Simulation summary

Task: estimate the MACE-MPA-0 (machine-learned potential) result for fcc Au ((110) biaxial strain, ε = +3%).
Answer: strain energy per atom 13.04 meV/atom and average in-plane normal stress (+ tensile, − compressive) 4.054 GPa

Q: What does LDA give for rock-salt PbSe in Fm-3m (+4.5% uniaxial strain along [001])?
A: The strain energy per atom is 21.17 meV/atom and the uniaxial stress (tension positive) is 5.085 GPa.

Task: estimate the r²SCAN result for rock-salt LiCl in Fm-3m (+3% biaxial strain in the (110) plane) (remark: doubtful).
Answer: strain energy per atom 7.376 meV/atom

Task: estimate the PBE+D3(BJ) result for AlB₃N₄ in P4̄m2, No. 115 ((100) biaxial strain, ε = -0.75%).
Answer: strain energy per atom 2.177 meV/atom and average in-plane normal stress (+ tensile, − compressive) -6.468 GPa

Task: estimate the PET-OMat-S (machine-learned potential) result for wurtzite BP in P63mc (+3% uniaxial strain along [0001]).
Answer: strain energy per atom 13.31 meV/atom and uniaxial stress (tension positive) 11.69 GPa

Task: estimate the PBE+D3(BJ) result for ZnSiN2 in P3m1 (+2% biaxial strain in the (10-10) plane, other dimensions held).
Answer: strain energy per atom 10.69 meV/atom and average in-plane normal stress (+ tensile, − compressive) 7.630 GPa

Q: What does r²SCAN give for B2 LuAu in Pm-3m (+1.5% biaxial strain in the (001) plane) (remark: doubtful)?
A: The strain energy per atom is 4.753 meV/atom.

Task: estimate the GFN1-xTB (tight binding) result for ordered In₀.₅Ga₀.₅N in R3̄m, No. 166 ((0001) biaxial strain, ε = -1%).
Answer: strain energy per atom 1.597 meV/atom and average in-plane normal stress (+ tensile, − compressive) -2.073 GPa

Task: estimate the vdW-DF-cx result for BN in Fmm2 (+1% biaxial strain in the (010) plane).
Answer: strain energy per atom 5.848 meV/atom and average in-plane normal stress (+ tensile, − compressive) 10.38 GPa

Task: estimate the MEAM (force field) result for face-centered cubic Ir (+2.25% [001]/[110] shear strain).
Answer: strain energy per atom 6.028 meV/atom and shearing stress 6.065 GPa

Task: estimate the PET-MAD-S 1.6 (machine-learned potential) result for hexagonal La₂O₃ (under uniaxial strain of -3.6% in the [0001] direction, other dimensions fixed).
Answer: strain energy per atom 8.083 meV/atom and uniaxial stress (tension positive) -4.750 GPa

Q: What does PET-MAD-S 1.6 (machine-learned potential) give for SrMg₂N₂ in P3̄m1, No. 164 (-0.8% [112̄0] uniaxial strain)?
A: The strain energy per atom is 0.508 meV/atom and the uniaxial stress (tension positive) is -1.386 GPa.